Computed values

At the PBE+U level, a (10-11)-oriented surface of tistarite (titanium(III) oxide) (slab thickness = 8.3 Å) (remark: doubtful: it includes the strain energy of another functional's geometry) shows a surface formation energy of 1.58 J/m2.
At the optB88-vdW level, a (10-10)-oriented surface of NiAs-type molybdenum mononitride (P6_3/mmc) (slab thickness = 10.0 Å) (remark: doubtful: it includes the strain energy of another functional's geometry) shows a surface formation energy of 1.55 J/m2.
In the lab, NaCl (Fm-3m) shows a surface energy of 0.3 J/m² (experimental). According to LDA, a (110)-oriented surface of NaCl (sodium chloride) (slab thickness = 6.0 Å) (remark: doubtful: it includes the strain energy of another functional's geometry) has a surface formation energy of 0.44 J/m2.
According to PBE, a (11-20)-oriented surface of BaHfSbBi (R3m) (slab thickness = 8.8 Å) has a surface formation energy of 0.56 J/m2.
At the LDA level, a (11-20)-oriented surface of Ge4Si3C (P3m1) (slab thickness = 7.5 Å) (remark: doubtful: it includes the strain energy of another functional's geometry) shows a surface formation energy of 0.79 J/m2.
At the rev-vdW-DF2 level, a (100)-oriented surface of W2MoSi6 (C2/m) (slab thickness = 17.6 Å) (remark: doubtful: it includes the strain energy of another functional's geometry) shows a surface formation energy of 2.67 J/m2.
According to MACE-MPA-0 (machine-learned potential), a (11-20)-oriented surface of In5P4As (R3m) (slab thickness = 4.2 Å) has a surface formation energy of 0.46 J/m2.
According to PBE, the (001) surface of rock-salt MgS (Fm-3m) (10.4 Å film) (remark: doubtful: it includes the strain energy of another functional's geometry) has a surface formation energy of 0.37 J/m2.
According to PBE, the (100) surface of Cd4ZnTe5 (Imm2) (4.6 Å film) has a surface formation energy of 0.17 J/m2.
At the PBE level, a (11-20)-oriented surface of FeNiSi4 (R-3m) (slab thickness = 7.6 Å) (remark: doubtful) shows a surface formation energy of 1.52 J/m2.
According to rev-vdW-DF2, the (100) surface of In2AsSb (Pmn21) (9.1 Å film) (remark: doubtful: it includes the strain energy of another functional's geometry) has a surface formation energy of 0.50 J/m2.
At the PET-MAD-S 1.6 (machine-learned potential) level, the (11-20) surface of LuF3 (P-3m1) (7.7 Å film) shows a surface formation energy of 0.57 J/m2.
At the r²SCAN level, a (010)-oriented surface of Nb3TiO8 (Cmmm) (slab thickness = 6.9 Å) shows a surface formation energy of 0.90 J/m2.
At the LDA level, a (11-20)-oriented surface of α-germanium telluride (slab thickness = 8.3 Å) (remark: doubtful: it includes the strain energy of another functional's geometry) shows a surface formation energy of 0.47 J/m2.
As measured, Ti (P63/mmc) has a mean surface energy of 1.7 J/m². At the MEAM (force field) level, a (10-10)-oriented surface of hcp titanium (slab thickness = 5.0 Å) shows a surface formation energy of 2.28 J/m2.
At the MEAM (force field) level, a (001)-oriented surface of MnFe2 (Fmmm) (slab thickness = 11.9 Å) shows a surface formation energy of 2.31 J/m2.
According to PET-OMAD-S (machine-learned potential), a (11-20)-oriented surface of Pb2SSe (R-3m) (slab thickness = 8.6 Å) has a surface formation energy of 0.34 J/m2.
At the PBE level, a (10-10)-oriented surface of CsTlI2 (P-3m1) (slab thickness = 13.5 Å) shows a surface formation energy of 0.08 J/m2.
Experimentally, LiF (Fm-3m) has a surface energy of 0.34 J/m² (single crystal). At the PBE level, a (110)-oriented surface of LiF (lithium fluoride) (slab thickness = 9.9 Å) (remark: doubtful: it includes the strain energy of another functional's geometry) shows a surface formation energy of 0.75 J/m2.
According to SevenNet-0 (machine-learned potential), the (110) surface of ZnO (F-43m) (4.9 Å film) has a surface formation energy of 0.88 J/m2.
At the SevenNet-l3i5 (machine-learned potential) level, the (001) surface of Co5Ni (P2/m) (12.0 Å film) shows a surface formation energy of 2.02 J/m2.
According to PBEsol, a (010)-oriented surface of WMo2C3 (Cm) (slab thickness = 7.2 Å) has a surface formation energy of 3.89 J/m2.
According to PBEsol, a (100)-oriented surface of MoFeGa (I4mm) (slab thickness = 7.1 Å) (remark: doubtful) has a surface formation energy of 2.96 J/m2.
According to PBE, the (100) surface of Ag3PS4 (Pmn21) (11.3 Å film) (remark: doubtful: it includes the strain energy of another functional's geometry) has a surface formation energy of 0.22 J/m2.
At the PBEsol level, a (11-20)-oriented surface of Ga2AlP2As (P3m1) (slab thickness = 7.8 Å) shows a surface formation energy of 0.82 J/m2.
According to PET-OMAD-S (machine-learned potential), a (110)-oriented surface of HfZrN2 (P4/mmm) (slab thickness = 11.4 Å) has a surface formation energy of 1.43 J/m2.
According to optB88-vdW, a (11-20)-oriented surface of GaBSb2 (P3m1) (slab thickness = 4.0 Å) (remark: doubtful: it includes the strain energy of another functional's geometry) has a surface formation energy of 0.40 J/m2.
At the MACE-MPA-0 (machine-learned potential) level, a (10-11)-oriented surface of OsPt4 (R-3m) (slab thickness = 4.8 Å) shows a surface formation energy of 1.93 J/m2.
According to PET-OMat-S (machine-learned potential), a (010)-oriented surface of Ni2GeSi (Pmc2_1) (slab thickness = 16.9 Å) has a surface formation energy of 1.78 J/m2.
According to PBEsol, the (11-20) surface of LiNiSSe (P3m1) (5.2 Å film) has a surface formation energy of 0.71 J/m2.
Measurements on GaAs (F-43m) find a surface energy of 0.87 J/m² ((110) face, fracture energy, fracture experiments). According to PBE+D3(BJ), a (11-20)-oriented surface of wurtzite gallium arsenide (P6_3mc) (slab thickness = 8.1 Å) (remark: doubtful: it includes the strain energy of another functional's geometry) has a surface formation energy of 0.73 J/m2.
In experiments on SiO2 (amorphous), the mean surface energy is 0.259 J/m² (296 K, surface enthalpy, dried precipitated silica gel, heat of solution calorimetry). At the rigid-ion Morse (force field) level, the (100) surface of SiO2 (I41/amd) (3.5 Å film) shows a surface formation energy of 1.90 J/m2.